We ran PBEsol on monoclinic ZrO2 (No. 14) and found that its nearest-neighbor Zr–O distance is 2.05 Å, its k_stretch(Zr–O) for the nearest O is 6.1 eV/Å², its Zr–O distance to the 2nd nearest O atom is 2.06 Å, its radial Zr–O force constant k_r (2nd closest neighbouring O atom) is 5.7 eV/Å², its d(Zr–O) for the 3rd nearest O atom is 2.15 Å and its Zr–O stretching force constant for the 3rd nearest O atom is 3.6 eV/Å².